Simulation summary

MoGe2 (Pnma), (100) surface, 9.5 Å film by DFT-LDA (remark: doubtful: it includes the strain energy of another functional's geometry) -> E_surf 2.17 J/m^2
LaB6 (Pm-3m) by DFT (PBEsol) -> formation energy -0.56 eV atom⁻¹; vs measured: formation enthalpy = -400.4 kJ/mol (298 K, solution calorimetry in Pt)
Al4P3As (R3m) by DFT (PBE) -> hole effective mass mh* harmonically averaged over directions 0.338 mₑ, isotropic shear modulus μ (Hill approximation) 45.22 GPa, VRH Young's modulus 113.8 GPa, elastic modulus C11 147.5 GPa, elastic modulus C12 48.86 GPa
orthorhombic Bi2K4O5 (Amm2) by MACE-MPA-0 (machine-learned potential) -> volume per atom 23.0 Å³ per atom
monoclinic LaO8Ta2Y (C2), Sr-for-Y substitution (Sr_Y), substituted fraction x = 1/4 by DFT (PBE) -> lattice parameter along the a axis 7.237 Å, b 11.41 Å, lattice parameter c 5.162 Å, mean dopant-site bond length (CN = 8) 2.568 Å, relative change in volume per atom 1.866 %
CdZnIn4O8 (F-43m), neutral In vacancy, 28-atom cell by DFT (PBEsol) -> net magnetic moment of the simulation cell (spin only) 3 Bohr magnetons, max. atomic spin moment ms 0.407 Bohr magnetons
ordered In0.5Ga0.5S, Cd-for-Ga substitution (Cd_Ga) in a sheet, substituted fraction x = 1/9 by DFT (PBEsol) (remark: doubtful) -> ionization potential (IP) 6.17 eV
C49 titanium disilicide (Cmcm), (0 0 1) slab, 7.1 Å thick layer by DFT (PBEsol) -> work function φ 4.48 eV; vs measured: TiSi2 (Fddd): work function = 3.95 eV